First-principles data

Formula & Space group & System & Method & Theoretical energy gap [eV] \\
\hline
monoclinic Sc2InN3 & C2/m, #12 & - & DFT (PBEsol) & 0.93 \\
trigonal ScAlBN3 & P3m1, #156 & lattice parameters set to GaAlBN3 values & DFT (PBE) & 2.23 \\